Calculated properties

Q: What does PET-OMat-S (machine-learned potential) give for substitutional platinum on the nickel site in half-Heusler NiMnSb (#216) (substitution level 1/8)?
A: The substitution energy is -0.38 eV.

Task: estimate the PET-OMat-S (machine-learned potential) result for substitutional tellurium on the antimony site (site 2 of 4) in monoclinic In$_{8}$PAs$_{3}$Sb$_{4}$ (#8) (substitution level 1/12).
Answer: substitution energy -0.42 eV

Task: estimate the PET-OMat-S (machine-learned potential) result for substitutional indium on the zinc site in tetragonal MnNi$_{3}$Zn$_{2}$ (#123) (substitution level 1/8).
Answer: substitution energy 0.50 eV

Task: estimate the SevenNet-l3i5 (machine-learned potential) result for substitutional nitrogen on the oxygen site in monoclinic Rb$_{2}$IrO$_{2}$F$_{4}$ (#12) (substitution level 1/8).
Answer: substitution energy 3.31 eV

Task: estimate the hybrid DFT (HSE06) result for substitutional tantalum on the zirconium site in orthorhombic ZrGe (#62) (substitution level 1/16).
Answer: substitution energy 1.64 eV

Task: estimate the hybrid DFT (HSE06) result for Cl substituting for P (site 2 of 2) in Y6P3TeSe2 (P-1) (1 in 9).
Answer: substitution energy 1.25 eV

Q: What does DFT (r2SCAN) give for Sc substituting for Hf in HfPd6Al (P4/mmm) (1 in 4)?
A: The substitution energy is 0.14 eV.

Q: What does DFT (PBEsol) give for In substituting for Mg in Mg3Pd2AuGa3 (P-62m) (1 in 9)?
A: The substitution energy is 0.50 eV.

Task: estimate the DFT (PBEsol) result for substitutional gallium on the boron site (site 1 of 3) in orthorhombic NbW$_{2}$MoB$_{4}$ (#38) (substitution level 1/12) (remark: doubtful: two programs disagree under PBEsol).
Answer: substitution energy 3.06 eV

Q: What does PET-OMAD-S (machine-learned potential) give for Sb substituting for Se (site 1 of 4) in Ti2NbMoSe8 (P1) (1 in 32) (remark: doubtful: it includes the strain energy of another functional's geometry)?
A: The substitution energy is 1.51 eV.

Q: What does DFT (r2SCAN) give for substitutional phosphorus on the sulfur site in orthorhombic KHS (#63) (substitution level 1/8)?
A: The substitution energy is 2.71 eV.

Q: What does PET-MAD-S 1.6 (machine-learned potential) give for substitutional chlorine on the selenium site (site 3 of 3) in rhombohedral Pb$_{4}$SnS$_{2}$Se$_{3}$ (#160) (substitution level 1/12)?
A: The substitution energy is -0.51 eV.

Q: What does TM give for substitutional tin on the magnesium site (13-fold site) in hexagonal Mg$_{2}$Ga (#189) (substitution level 1/18) (remark: doubtful: it includes the strain energy of another functional's geometry)?
A: The substitution energy is 0.22 eV.

Q: What does DFT (r2SCAN) give for substitutional zinc on the gallium site in tetragonal Fe$_{4}$CoGa (#123) (substitution level 1/4)?
A: The substitution energy is 0.30 eV.

Q: What does hybrid DFT (HSE06) give for Nb substituting for Mo (site 2 of 4) in TaMo15 (Pm-3m) (1 in 30)?
A: The substitution energy is -0.47 eV.

Q: What does hybrid DFT (HSE06) give for substitutional germanium on the copper site in 2H delafossite CuAlO$_{2}$ (substitution level 1/8) (remark: doubtful: it includes the strain energy of another functional's geometry)?
A: The substitution energy is 1.44 eV.